First-principles data

At the PET-OMat-S (machine-learned potential) level, SnLi2Mn in Fm-3m, cubic shows a formation energy of -0.08 eV/atom.
At the DFT (PBEsol) level, GaIn6Sb7 in R3m, rhombohedral shows a formation energy of -0.07 eV/atom.
According to PET-OMat-S (machine-learned potential), FeKTe2 in C2/c, monoclinic has a formation energy of -0.41 eV/atom.
According to MACE-MPA-0 (machine-learned potential), CrMoC2 in P-3m1, trigonal has a formation energy of 0.04 eV/atom.
According to r2SCAN meta-GGA, Bi8Se3Te in P3m1 (remark: doubtful: it includes the strain energy of another functional's geometry) has a formation energy of -0.15 eV/atom.
At the DFT (PBE) level, HfSi2O6 in C222, orthorhombic shows a formation energy of -2.98 eV/atom.
At the MACE-MPA-0 (machine-learned potential) level, Ir4GeSi3 in Pm shows a formation energy of -0.61 eV/atom.
At the rev-vdW-DF2 level, GeZnSeTe in P-6m2, hexagonal shows a formation energy of -0.05 eV/atom.